Q: What does r²SCAN on HSE06 geometries give for the (Sn_Hf + H_i) complex in monoclinic hafnium dioxide (#14) (charge 0, spin 1/2, about C1 symmetry, nucleus: O with 2 Hf at 2.02 to 2.10 Å and 1 Sn at 2.05 Å, 2.05 Å from the atom with the most spin) (remark: this charge is never the stable one)?
A: The e²qQ/h for ¹⁷O is -2.11 MHz and the Voronoi atomic spin population ρ is 0.068 electrons.